DFT (r2SCAN) run on cubic Ru [Fm3̄m], Ti solute atom at an Ru lattice site, coherent TB on (111), (remark: not checked against measurements) finished: segregation energy at the site closest to the fault plane (negative = bound) = 0.005 eV, E_seg at the most stable site near the fault, negative for binding = -0.078 eV
DFT (r2SCAN) run on cubic SiC [F4̄3m], Zr solute atom at an Si lattice site, coherent TB on (111),, rotational twin, defect charge q = 0 (remark: not checked against measurements) finished: segregation energy at the site closest to the fault plane (negative = bound) = 0.028 eV, E_seg at the most stable site near the fault, negative for binding = -0.204 eV, change in fault energy per 1% of sites, estimated for a dilute random solid solution = -2.2 mJ/m²
DFT (r2SCAN) run on cubic Cu [Fm3̄m], interstitial helium at an intrinsic stacking fault on the (111) plane (remark: not checked against measurements) finished: E_seg at the most favorable fault site, negative for attraction to the fault = -0.043 eV
PBEsol on r2SCAN geometries run on hexagonal GaN [P6₃mc], Cu interstitial at the (112̄0) prismatic stacking fault, 1/2[11̄01] shift, net charge +1 in units of the elementary charge (remark: not checked against measurements) finished: E_seg at the most favorable fault site, negative for attraction to the fault = -2.298 eV